Compound	System	Functional	Remark	Mean ICOHP of the intact back bonds to Sn before the modification (surface O bonded to 1 H of the added atoms) [eV]	Mean ICOHP of the intact back bonds to Sn after the modification (surface O bonded to 1 H of the added atoms) [eV]
clean rutile SnO$_2$(110) surface with 9.3 H nm⁻² adsorbed	surface area of 1.29 nm² per cell	r2SCAN+rVV10	a rebuilt layer, which a real surface needn't reach; from a provisional projection; sensitive to the slab's thickness	-5.49	-3.94